DFT results

Task: estimate the r2SCAN result for Cd incorporated on the Al sublattice in YAG (YAG) (16a site, CN = 6 (O), d$_{avg}$ = 1.92 Å).
Answer: d$_{min}$(Cd–O), q = 0 2.12 Å, off-centre displacement of the Cd atom at charge 0 0.00 Å, d$_{min}$(Cd–O), q = -1 2.22 Å and off-centre displacement of the Cd atom at charge -1 0.00 Å